formula, case, theory, remark, total energy relative to the ferroelectric orthorhombic phase (Pca21) [meV per formula unit]
"non-polar orthorhombic (Pbcn) HfO2 with Al on 6.25% of the cation sites and compensating vacancies on 1.56% of the O sites, with the dopants filling adjacent cation planes in turn, normal to the polar phase's c axis", "stress-free, Hf30Al2O63 cell", DFT (LDA), not checked against measurements, 107.2